Calculated properties

crystal	case	functional	remark	core-level C 1s binding energy (from the vacuum level of the adsorbate-free surface, calibrated to one measured line) [eV]
α-cristobalite SiO2 (101) with silanol number αOH = 4.9 nm⁻² (single silanols)	C atom (bonded to 2 H and 2 C; one of 2 alike) of intact adsorbed Mg(EtCp)2, coverage 0.61 per nm²	HSE06 ΔSCF on r2SCAN+rVV10 geometries	its lab check passed, but had no case like this	289.66